First-principles data

Calculations on Rb2SiAs2 (space group Ibam) with AMSET without the carriers' screening of phonons (r2SCAN's bands fitted to HSE06's, with spin-orbit coupling) yield a fraction of electron scattering due to polar phonons in the pure crystal at 600 K of 98 %, an AMSET peak σS² along the most favourable axis divided by σS² along the least favourable axis at equal n-type doping and 600 K of 24.4, a (S²σ)_max along the best-performing axis (n-type, T = 600 K, AMSET) of 25.4 μW/(cm K²), an AMSET n-type conductivity at 600 K for n = 10¹⁹ cm⁻³ of 8 S/cm and a μ_e (n = 10¹⁹ cm⁻³, 600 K, AMSET) of 5 cm² V⁻¹ s⁻¹.